Calculations on Bi₂Ge₃Se₆ in R3m, No. 160 with HSE06 + spin-orbit coupling yield a S (undoped, τ ∝ 1/DOS, 300 K) of 10 μV K⁻¹, a S (undoped, τ ∝ 1/DOS, 600 K) of 24 μV K⁻¹ and a S (undoped, τ ∝ 1/DOS, 900 K) of 31 μV K⁻¹.